DFT results

rock-salt ScSe (Fm-3m) by PET-OMAD-S (machine-learned potential) -> Poisson's ratio (Hill) 0.309, longitudinal wave velocity of the polycrystalline aggregate 5.375 km/s, polycrystalline shear wave velocity 2.826 km/s, Debye temperature from elastic constants 348.7 K
antifluorite sodium telluride by PBEsol -> Poisson's ratio (Hill) 0.258, longitudinal wave velocity of the polycrystalline aggregate 3.439 km/s, polycrystalline shear wave velocity 1.963 km/s, Debye temperature from elastic constants 205.3 K